Crystal, Symmetry, System, Method, Remark, Result
gamma′-TaCo3, -, "arsenic incorporated on the tantalum sublattice, sublattice concentration 1/8", rVV10, -, density of states within about 0.4 eV of the Fermi level 1.137 states/eV per atom
In2Ga4Te3S3, -, "bismuth incorporated on the tellurium sublattice (next to 3 Ga) in a sheet, sublattice concentration 1/9", DFT-r2SCAN, doubtful, substitution energy 1.56 eV
hexagonal Hf5ZrO6, "P-6, no. 174", -, DFT-HSE06, -, volume 12.5 Å³/atom
orthorhombic MnPt2Ni5, "Pmmm, no. 47", -, SOGGA11, -, density of states within about 0.4 eV of the Fermi level 1.560 states/eV per atom; spin polarisation near the Fermi level -10.35 %; largest spin moment on one atom 2.995 μB
monoclinic AuInSn, "Cm, no. 8", "zinc incorporated on the indium sublattice (site 2 of 4), sublattice concentration 1/12", DFT-r2SCAN, -, substitution energy 0.30 eV
rhombohedral Mo3N2(10-11) slab, "R-3m, no. 166", d_slab = 4.9 Å, mBEEF, -, density of states within about 0.2 eV of the Fermi level 0.489 states/eV per atom
rhombohedral ordered Sn0.5Ge0.5, "R-3m, no. 166", "aluminum incorporated on the tin sublattice (next to 4 Ge), sublattice concentration 1/16", DFT-r2SCAN, -, density of states within about 0.4 eV of the Fermi level 0.107 states/eV per atom
monoclinic CsCuAs, "C2/m, no. 12", "neutral arsenic vacancy, supercell size: 36 atoms", DFT (LDA), -, density of states within about 0.4 eV of the Fermi level 0.571 states/eV per atom
triclinic Sr3Ag3Zn7Ga, "P1, no. 1", widely separated impurity pair, DFT-PBEsol, -, density of states within about 0.4 eV of the Fermi level 0.438 states/eV per atom
ordered CaGa1.5Al0.5, -, "slab cut parallel to the (010) plane, approximately 9 Å thick, indexed in the ordered unit cell, with Zn on the outermost Al sites", DFT-PBEsol, -, mean distance to the nearest neighbour 2.777 Å; height between the outermost atoms 7.008 Å; distance from a replaced site to the nearest atom of the rest of the film 2.600 Å
La2Ir2Pt2P3, I-4m2, "neutral P vacancy (4-fold site), 36-atom cell", HSE12, -, density of states within about 0.4 eV of the Fermi level 0.261 states/eV per atom
triclinic Na4MoN2O2, "P-1, no. 2", "neutral oxygen vacancy (4-fold site), supercell size: 36 atoms", DFT-HSE06, -, computed widest gap near the Fermi level 2.480 eV; computed gap between filled and empty levels 2.480 eV
rhombohedral ordered HfGa0.5Al1.5, "R-3m, no. 166", "scandium incorporated on the hafnium sublattice, sublattice concentration 1/8", DFT (LDA), doubtful: it includes the strain energy of another functional's geometry, substitution energy -0.20 eV
Hg6SSe5, C2, "Sb substituting for Se (site 2 of 3), 1 in 15", HSE06+D3(BJ), "doubtful: a hybrid seldom loses a moment, so this one has probably kept a false state from its start", computed widest gap near the Fermi level 0.826 eV; computed gap between filled and empty levels 0.000 eV; net spin moment of the cell 0.000 μB; largest spin moment on one atom 0.000 μB
Ge3Si, P21/m, -, DFT-HSE06, -, formation energy 0.02 eV/atom
orthorhombic Si13C, "Imm2, no. 44", "phosphorus incorporated on the silicon sublattice (site 3 of 7), 7.69% P doping", DFT-r2SCAN, -, lattice constant a 3.822 Å; lattice constant b 26.09 Å; lattice constant c 5.121 Å; mean distance from the doped site to its nearest neighbour 1.840 Å; change in volume per atom -1.586 %
La6NO5, C2/m, -, HLE17, -, density of states within about 0.4 eV of the Fermi level 0.976 states/eV per atom
Hf2TaSSe5, Cm, "sheet, 2 layers", DFT (LDA), -, density of states within about 0.2 eV of the Fermi level 0.329 states/eV per atom
cubic RuPdP(110) slab, "F-43m, no. 216", d_slab = 3.9 Å, optB88-vdW, -, density of states within about 0.2 eV of the Fermi level 1.216 states/eV per atom
cubic Nb3W5, "Im-3m, no. 229", "neutral tungsten antisite on the niobium site, supercell of 32 atoms, under tungsten-rich conditions", DFT-PBEsol, -, formation energy -0.21 eV
MgYSc2Zn4, R-3m, "La substituting for Y, 14.3% La", DFT-HSE06, -, density of states within about 0.4 eV of the Fermi level 0.508 states/eV per atom
tetragonal Ti2Ni2Ga, "P4/mbm, no. 127", "neutral gallium antisite on the titanium site, supercell size: 30 atoms", DFT-PBEsol, -, density of states within about 0.4 eV of the Fermi level 0.667 states/eV per atom
rhombohedral TaS2H, "R3m, no. 160", "2D form, 2 layers thick", HSE06+D3, -, electron affinity 3.85 eV
monoclinic TaNb6Mo2(100) slab, "C2/m, no. 12", d_slab = 9.7 Å, DFT-r2SCAN, -, surface energy 2.94 J/m2